Computed values

When monoclinic AlBi2O6Sc (010) [P21/c, monoclinic] (11.2 Å thin film) is calculated with GGA-PBEsol, the theoretical min. direct gap is 2.569 eV.

When Al5P3Sb2 [Imm2] is calculated with HSE, the theoretical min. direct gap is 1.343 eV.

When a (001) film of PbF3 (about 9 Å thick, with Cl for the outermost F) is calculated with HSE, the theoretical min. direct gap is 3.805 eV.

When the (010) surface of BeCdSe2 [Pmc21] (13.9 Å film) is calculated with r²SCAN, the theoretical min. direct gap is 2.232 eV.

When tetragonal ordered Ba0.25Ca0.75Se (110) [P4/mmm, tetragonal] (9.2 Å thin film) is calculated with GGA-PBEsol, the theoretical min. direct gap is 1.884 eV.

When monoclinic C4Si3W (010) [Cm, monoclinic] (4.6 Å thin film) is calculated with HSE, the theoretical min. direct gap is 0.601 eV.

We ran GGA-PBEsol on tetragonal Mg2O3Zn (100) [P4/nmm, tetragonal] (9.0 Å thin film) and found that its theoretical min. direct gap is 1.031 eV.

We ran HSE on monoclinic AgO2Pt [C2/m, monoclinic] and found that its theoretical min. direct gap is 1.877 eV.